DFT results

When a NpAu$_{2}$Si$_{2}$(101) slab in I4/mmm, #139 (top layer Au, then Si) is calculated with r²SCAN, the E$_{vac}$ − E$_{F}$ is 4.8 eV.
When an Y$_{4}$PdPt$_{3}$(001) slab in Pm, #6 (top layer Y, then Pd) is calculated with r²SCAN, the E$_{vac}$ − E$_{F}$ is 2.5 eV.
When the (010) surface of Ho2Al3Si2 in C2/m (ending in Ho2Al3Si2 over Ho2Al3Si2) is calculated with r²SCAN, the E$_{vac}$ − E$_{F}$ is 4.0 eV.
When the (10-11) surface of 4H-BaRuO3 in P63/mmc (ending in 2 O over Ru) is calculated with r²SCAN, the E$_{vac}$ − E$_{F}$ is 4.3 eV.
When a Cu$_{5}$Sn$_{2}$S$_{7}$(001) slab in C2, #5 (top layer half a plane of Cu, then S) is calculated with r²SCAN, the E$_{vac}$ − E$_{F}$ is 5.6 eV.
When a Sr$_{2}$Zn$_{4}$InGe$_{3}$(001) slab in P$\bar{4}$m2, #115 (top layer half a plane of Zn, then InGe) is calculated with r²SCAN, the E$_{vac}$ − E$_{F}$ is 4.2 eV.
When a Ce$_{2}$CrN$_{3}$(101) slab in Immm, #71 (top layer Ce, then N) is calculated with r²SCAN, the E$_{vac}$ − E$_{F}$ is 2.1 eV.
When a hcp Cd(0001) slab in P6$_{3}$/mmc, #194 (top layer Cd, then Cd) is calculated with r²SCAN, the E$_{vac}$ − E$_{F}$ is 3.9 eV. In the lab, Cd (P63/mmc) shows a work function of 4.099 eV (298 K, photoelectric).
We ran r²SCAN on the (101) surface of DyRh2Ge2 in I4/mmm (ending in Dy over Rh) and found that its E$_{vac}$ − E$_{F}$ is 2.9 eV.
We ran r²SCAN on the (10-10) surface of Ru5Pt in P-62m (ending in RuPt over 2 Ru) and found that its E$_{vac}$ − E$_{F}$ is 4.7 eV.
We ran r²SCAN on an Y$_{2}$Rh$_{3}$Pt(10$\bar{1}$1) slab in R$\bar{3}$m, #166 (top layer half a plane of Y, then Rh) and found that its E$_{vac}$ − E$_{F}$ is 3.6 eV.
When a WMo$_{3}$(001) slab in Immm, #71 (top layer WMo, then 2 Mo) is calculated with r²SCAN, the E$_{vac}$ − E$_{F}$ is 4.7 eV.
We ran r²SCAN on a Zr$_{4}$GaSi(110) slab in I422, #97 (top layer 2 Zr, then Zr) and found that its E$_{vac}$ − E$_{F}$ is 3.3 eV.
When a Sr$_{10}$Al$_{4}$Si$_{6}$O(100) slab in Immm, #71 (top layer Sr$_{10}$Al$_{4}$Si$_{6}$O, then Sr$_{10}$Al$_{4}$Si$_{6}$O) is calculated with r²SCAN, the E$_{vac}$ − E$_{F}$ is 3.2 eV.
When a SnGe$_{3}$Te$_{4}$(100) slab in Pmmm, #47 (top layer half a plane of Ge$_{2}$Te$_{2}$, then SnGeTe$_{2}$) is calculated with r2SCAN+rVV10, the E$_{vac}$ − E$_{F}$ is 4.3 eV.
When a CaZn$_{5}$(0001) slab in P6/mmm, #191 (top layer 3 Zn, then CaZn$_{2}$) is calculated with r²SCAN, the E$_{vac}$ − E$_{F}$ is 4.7 eV.
We ran r²SCAN on the (10-10) surface of Ta6C3N in R3 (ending in Ta4C2N (out of Ta6C3N) over Ta6C3N) and found that its E$_{vac}$ − E$_{F}$ is 3.9 eV.
When an Au$_{2}$NbVS$_{4}$(10$\bar{1}$1) slab in P$\bar{6}$m2, #187 (top layer S, then Nb) is calculated with r²SCAN, the E$_{vac}$ − E$_{F}$ is 4.3 eV.
When a Sc$_{4}$Co$_{7}$Ge$_{6}$(110) slab in Im$\bar{3}$m, #229 (top layer Sc$_{2}$CoGe$_{2}$, then 2 Co) is calculated with r²SCAN, the E$_{vac}$ − E$_{F}$ is 3.6 eV.
When the (110) surface of Pd3Ag2S in P4132 (ending in S (out of Ag2S) over 2 Pd) is calculated with r²SCAN, the E$_{vac}$ − E$_{F}$ is 5.2 eV.
We ran r²SCAN on the (0001) surface of Zr5AgSn3 in P63/mcm (ending in Zr3Sn3 over Zr2Ag) and found that its E$_{vac}$ − E$_{F}$ is 4.0 eV.
We ran r²SCAN on an Y$_{4}$Ni$_{6}$Al$_{23}$(20$\bar{1}$) slab in C2/m, #12 (top layer Al, then Al and Al) and found that its E$_{vac}$ − E$_{F}$ is 4.3 eV.
We ran r²SCAN on a LuTiSi(001) slab in P4/nmm, #129 (top layer Lu, then Si) and found that its E$_{vac}$ − E$_{F}$ is 2.9 eV.
When the (001) surface of NpRh2Ge2 in I4/mmm (ending in Np over Ge) is calculated with r²SCAN, the E$_{vac}$ − E$_{F}$ is 2.7 eV.